Q: What does LAK on r²SCAN geometries give for an O atom (bonded to 2 Ga and 2 Zn; 3.72 Å from the defect) at an O vacancy (charge +2; the missing O was bonded to 1 In, 1 Ga and 1 Zn; nearest metals Ga at 2.3 Å, In at 2.5 Å, Zn at 2.7 Å, Ga at 2.7 Å and Ga at 3.2 Å) in amorphous InGaZnO4 (remark: such values missed their lab check; a learned potential made the glass; the sign means little, as η is near 1)?
A: The C_Q(¹⁷O) is -3.10 MHz.

Task: estimate the DFT (r2SCAN) result for an O atom (bonded to 2 In and 1 Ga; 3.99 Å from the defect) at interstitial H (charge -1; as H on metal; nearest metals Zn at 1.6 Å, In at 2.0 Å, In at 3.3 Å, Ga at 3.4 Å and In at 3.6 Å) in amorphous InGaZnO_x (In/Ga/Zn molar ratio 2/2/1) (remark: such values missed their lab check; a learned potential made the glass; usually not the lowest form at this charge; includes a lasting rearrangement of the glass; the sign means little, as η is near 1).
Answer: C_Q(¹⁷O) 3.83 MHz and asymmetry ηQ of the quadrupole coupling tensor 0.96

Task: estimate the LAK on r²SCAN geometries result for an O atom (bonded to 2 In, 1 Ga and 1 Zn at 1.85 to 2.30 Å) in amorphous InGaZnO_x (In/Ga/Zn molar ratio 1/1/2) (pristine structure from quench run 1) (remark: such values missed their lab check; a learned potential made the glass).
Answer: C_Q(¹⁷O) 2.64 MHz